First-principles data

compound; space group; case; method; result
InGaZnO4; R3m, rhombohedral; -2% biaxial strain in the (0001) plane; DFT (PBEsol); "energy relative to the unstrained cell 9.370 meV/atom; mean in-plane stress, positive in tension -6.125 GPa"
Ba2LaBiO6; C2/m, monoclinic; -3% uniaxial strain along [010]; DFT (PBEsol); "energy relative to the unstrained cell 6.238 meV/atom; uniaxial stress, positive in tension -3.994 GPa"
Ba4Ge3O10; I4/mmm, tetragonal; +1.5% uniaxial strain along [110], other dimensions held; r2SCAN meta-GGA; "energy relative to the unstrained cell 2.606 meV/atom; uniaxial stress, positive in tension 4.148 GPa"
Sc2YAl2N5; R3m, rhombohedral; -1.5% biaxial strain in the (0001) plane; DFT (PBEsol); "energy relative to the unstrained cell 7.593 meV/atom; mean in-plane stress, positive in tension -7.816 GPa"
PbCdSn2Se4; C2/m; +1.5% biaxial strain in the (010) plane; r2SCAN+rVV10; "energy relative to the unstrained cell 3.287 meV/atom; mean in-plane stress, positive in tension 1.287 GPa"
Si; Ia-3, cubic; -1.5% uniaxial strain along [001]; modified Tersoff (force field); "energy relative to the unstrained cell 0.586 meV/atom; uniaxial stress, positive in tension -0.703 GPa"
Ag3PO4; P-3m1, trigonal; +0.5% uniaxial strain along [11-20]; DFT (PBEsol); "energy relative to the unstrained cell 0.068 meV/atom; uniaxial stress, positive in tension 0.322 GPa"
Zn2Y2Cu2As3P; Cm, monoclinic; -1% biaxial strain in the (001) plane; DFT (PBEsol); "energy relative to the unstrained cell 1.005 meV/atom; mean in-plane stress, positive in tension -0.916 GPa"
RbLi2SbBr6; R-3, rhombohedral; +1.6% biaxial strain in the (0001) plane, other dimensions held; PET-MAD-S 1.6 (machine-learned potential); "energy relative to the unstrained cell 1.990 meV/atom; mean in-plane stress, positive in tension 0.562 GPa"
CdZn2S3; I-4m2, tetragonal; +0.75% biaxial strain in the (001) plane; PET-OMAD-S (machine-learned potential); "energy relative to the unstrained cell 0.538 meV/atom; mean in-plane stress, positive in tension 0.547 GPa"
Cu2Bi2O2SSe; P4mm; +1.2% uniaxial strain along [001]; rVV10; "energy relative to the unstrained cell 0.480 meV/atom; uniaxial stress, positive in tension 0.727 GPa"
MgLiCuSnS4; I-4, tetragonal; +1% biaxial strain in the (001) plane; r2SCAN meta-GGA; "energy relative to the unstrained cell 0.837 meV/atom; mean in-plane stress, positive in tension 0.619 GPa"
MoSi2-type Au2Al; I4/mmm, tetragonal; +1% biaxial strain in the (110) plane; EAM (force field); "energy relative to the unstrained cell 1.826 meV/atom; mean in-plane stress, positive in tension 1.638 GPa"
SbS2; C2/m, monoclinic; +0.5% biaxial strain in the (001) plane; DFT-LDA; "energy relative to the unstrained cell 0.308 meV/atom; mean in-plane stress, positive in tension 0.444 GPa"
Zn4S3Te; R3m, rhombohedral; -1.5% uniaxial strain along [0001]; DFT-LDA; "energy relative to the unstrained cell 1.769 meV/atom; uniaxial stress, positive in tension -1.746 GPa"
K2CaH3F; Immm, orthorhombic; +0.5% biaxial strain in the (001) plane; PET-MAD-S 1.6 (machine-learned potential); "energy relative to the unstrained cell 0.201 meV/atom; mean in-plane stress, positive in tension 0.335 GPa"
Rb3KI4; Cmmm, orthorhombic; -2% biaxial strain in the (001) plane; r2SCAN+D3(BJ)-ATM; "energy relative to the unstrained cell 2.760 meV/atom; mean in-plane stress, positive in tension -0.476 GPa"
CdHg5S2Se4; P1, triclinic; +1% biaxial strain in the (001) plane; r2SCAN+D3(BJ); "energy relative to the unstrained cell 1.191 meV/atom; mean in-plane stress, positive in tension 0.700 GPa"
MgBeSn2P2As2; P1, triclinic; +3% biaxial strain in the (001) plane; DFT (PBEsol); "energy relative to the unstrained cell 10.99 meV/atom; mean in-plane stress, positive in tension 2.436 GPa"
B20 RuSi; -; +0.5% uniaxial strain along [110]; SOGGA11; "energy relative to the unstrained cell 0.231 meV/atom; uniaxial stress, positive in tension 1.201 GPa"
SnPS3; R-3; -3% uniaxial strain along [11-20], other dimensions held; rVV10; "energy relative to the unstrained cell 3.586 meV/atom; uniaxial stress, positive in tension -1.625 GPa"
RbK2LaBr6; R3, rhombohedral; +1% biaxial strain in the (0001) plane; MACE-MPA-0+D3(BJ) (machine-learned potential); "energy relative to the unstrained cell 0.510 meV/atom; mean in-plane stress, positive in tension 0.198 GPa"
Ba2SrW2O9; R-3m, rhombohedral; +1.12% shear strain between [1-100] and [0001]; PET-OMat-S (machine-learned potential); "energy relative to the unstrained cell 0.282 meV/atom; shear stress 0.564 GPa"
Al2Se5; C2/m, monoclinic; -1% uniaxial strain along [010]; DFT-LDA; "energy relative to the unstrained cell 0.712 meV/atom; uniaxial stress, positive in tension -0.969 GPa"
CdZnSnSe4; I-4, tetragonal; +1% biaxial strain in the (001) plane; mBEEF; "energy relative to the unstrained cell 0.722 meV/atom; mean in-plane stress, positive in tension 0.543 GPa"
wurtzite BeO; P63mc; +5.4% shear strain between [11-20] and [0001]; r2SCAN meta-GGA; "energy relative to the unstrained cell 9.174 meV/atom; shear stress 7.883 GPa"
TiSiC2; R3m; -1% biaxial strain in the (0001) plane; DFT-LDA; "energy relative to the unstrained cell 3.100 meV/atom; mean in-plane stress, positive in tension -4.491 GPa"
NaAlSe2; C2/c, monoclinic; -1.6% biaxial strain in the (001) plane; DFT (PBEsol); "energy relative to the unstrained cell 1.732 meV/atom; mean in-plane stress, positive in tension -0.619 GPa"
CsK3Cl4; Cmmm; +4.5% biaxial strain in the (010) plane, other dimensions held; PET-OMAD-S (machine-learned potential); "energy relative to the unstrained cell 15.37 meV/atom; mean in-plane stress, positive in tension 1.381 GPa"
MgV2S6; C2/m; -1.5% biaxial strain in the (001) plane; r2SCAN meta-GGA; "energy relative to the unstrained cell 2.132 meV/atom; mean in-plane stress, positive in tension -0.989 GPa"
Al3PAs2; P3m1, trigonal; +2% uniaxial strain along [1-100]; GFN1-xTB (tight binding); "energy relative to the unstrained cell 2.285 meV/atom; uniaxial stress, positive in tension 1.715 GPa"
argutite (GeO2); -; +4.5% shear strain between [001] and [100]; DFT-LDA; "energy relative to the unstrained cell 9.018 meV/atom; shear stress 6.935 GPa"